crystal, symmetry, case, functional, density of states N(E) averaged over approximately E_F ± 0.4 eV [states/eV per atom]
PtIn2, Fm-3m, "Hf substituting for In, 1 in 16", SG4, 0.452
Ru2B3, "P63/mmc, hexagonal", "Ga atom occupying a B lattice site (GaB) (3-fold site), with 4.17% gallium", HSE, 0.157